Simulation summary

CoPt2 (space group Cm) by r2SCAN => maximum ρλ over the transport axes 18.0 ×10⁻¹⁶ Ω m², spin polarisation of the current 45 %
Cs2SnAs2S6 (space group P-3m1) by HSE06 => calculated band gap Eg 1.2 eV